DFT results

compound  space group  case  method  work function φ [eV]  expt.
intermetallic FeNi2  No. 141  (001) surface  r2SCAN meta-GGA  4.74  -
niobium technetium carbide Nb2Tc2C3  No. 12  (201) surface  GGA-PBEsol  4.43  -
intermetallic GdFeNi4  No. 65  (041) surface  r2SCAN meta-GGA  3.86  -
vanadium(IV) oxide (VO2)  No. 60  (100) surface  r2SCAN meta-GGA  6.05  VO2 (P21/c): work function = 4.81 eV
zinc aluminum telluride Zn4Al2Te5  No. 141  (100) surface  r²SCAN+rVV10  3.90  -
CaNd3Te4  I4/mmm  (100) surface  r2SCAN meta-GGA  2.96  -
Sc4Te4Se  No. 12  (001) surface  r²SCAN+rVV10  4.40  -
FeIrSb5Te  C2/m  (010) surface, no spin  r2SCAN meta-GGA  4.61  -
Al2Co2Fe4TiSi3  No. 164  (10-14) surface, spin-paired calculation  r2SCAN meta-GGA  4.79  -
intermetallic VFe3  No. 225  (110) surface  r2SCAN meta-GGA  4.80  -
intermetallic TiTaRe2  No. 166  (01-15) surface  GGA-PBEsol  4.48  -
CoGaAl2  Cmcm  (130) surface  r2SCAN meta-GGA  4.42  -